First-principles data

r2SCAN+rVV10//rev-vdW-DF2 predicts that cyclo[C(C(CH2)2)CH(O)CHC(CH2)CHCH]/Ru(0001) adsorption system (remark: the same calculation in rev-vdW-DF2 missed its lab check) has a formation energy (gas-phase references: CH4, H2O, H2) of 7.98 eV.
rev-vdW-DF2 gives CHC on O-precovered Mo(110) (6.2 O/nm²) (1.12 nm² cell) (remark: this method missed its lab check on clean surfaces) a ΔE_form (ref. CH4(g) and H2(g)) of 1.74 eV and a ΔΔE_ads vs. clean surface (positive = weaker binding) of 0.69 eV.
DD-PBE0 predicts that fluorine substituting for oxygen in amorphous InGaZnO4 (at an O site originally bonded to Ga at 1.83 Å, Zn at 1.93 Å, Zn at 1.96 Å, Fermi level at the conduction band minimum, against ½F2 and ½O2) (remark: a learned potential made the glass; not checked against measurements; one site in one model; the ion has left its site, so it's more like an interstitial near a neutral vacancy) has an E_form, charge state -1 of 0.25 eV.